Calculated properties

According to r²SCAN+SOC, the (0001) surface of Pt3Pd [P63/mmc] (4.6 Å film) has a work function φ of 5.50 eV. At the r²SCAN+rVV10 level, a (100)-oriented surface of indium gold antimonide (InAu₂Sb) [Pmmn] (6.6 Å film) shows a work function φ of 4.67 eV.